GFN1-xTB (tight binding) predicts that Ga4AlAs5 [Cm] (+2% [010] uniaxial strain) has a cell volume per atom of 23.8 Å3/atom.
revPBE predicts that CdHgSe2 [P-4m2] (ε_biax = +0.5% in the (001) plane) has a theoretical bandgap energy of 0.00 eV.
revPBE predicts that a sheet of vanadium disulfide (VS2) (uniaxial strain of +3% in the sheet plane, transverse to the shortest primitive vector) (remark: doubtful) has an elastic strain energy of 6.840 meV atom⁻¹.
PBEsol gives La4FeCo3Si4 [I-42m] a magnetic moment of 0.02 Bohr magnetons per atom.